Calculated properties

DFT-r2SCAN run on ZnCuLuAs2 in P3m1, (11-20) surface plane, 8.1 Å thick layer finished: conduction band minimum below the vacuum level = 3.4 eV
DFT-r2SCAN run on PtCu2Al2 in P3m1, (11-20) surface, 4.1 Å film finished: avg. NN distance rNN = 2.462 angstrom, slab thickness d between the centres of the outermost atoms = 2.385 angstrom, minimum interatomic distance = 2.445 angstrom
DFT-HSE06 run on Sc4AsTeSe3 in Cm finished: calculated energy band gap = 0.0 eV
DFT-PBEsol run on TiHfSi in Pnma, (010) surface plane, 3.6 Å thick layer finished: workfunction = 3.6 eV
DFT-r2SCAN run on Cu4Au2Pt in I4/mmm, Cu(i)^{×} defect, relative to the pure elements, supercell of 28 atoms finished: E_form = -0.4 eV
DFT-HSE06 run on Ga2Al2PAs3 in Pmm2, neutral Ga vacancy (next to 2 As and 2 P), 32-atom cell finished: calculated largest spacing between adjacent energy levels near the Fermi level = 1.144 eV, calculated gap between the highest occupied and lowest unoccupied levels = 0.000 eV, highest spin moment of any atom = 0.238 μ_B
DFT-HSE06 run on Ir4Si5 in P21/m, Sn(Ir) defect (next to 3 Ir and 7 Si), 1 out of 16 finished: DOS near EF (about ±0.4 eV) = 0.136 states/eV per atom
DFT-r2SCAN run on InAgMgCaSe4 in I-4 finished: orientationally averaged effective hole mass (harmonic average) = 0.743 m0, isotropic shear modulus μ (Hill approximation) = 9.72 GPa, E_Hill = 27.17 GPa, Mg2AgInSe4–Ca2AgInSe4 mixing energy (I-42m endmembers as reference) = -1.805 meV per atom, ν_VRH = 0.398, aggregate compressional wave velocity VP = 3.665 km/s
DFT-HSE06 run on La3Cu4SbO4S2Se2 in I4mm finished: calculated energy band gap = 2.6 eV
mBEEF run on HgAg2SiSe3Te in Cm, (010) surface plane, 12.5 Å thick layer (remark: doubtful: it includes the strain energy of another functional's geometry) finished: specific surface energy = 0.2 J m-2
DFT-HSE06 run on Co2FeGe in Pm-3m (remark: doubtful) finished: degree of spin polarisation around EF = 56.17 %
SCAN run on ordered Sn0.2Si0.8 in Cm, B(Si) defect (site 2 of 5), 1 out of 24 (remark: doubtful: it includes the strain energy of another functional's geometry) finished: substitutional energy = 0.7 eV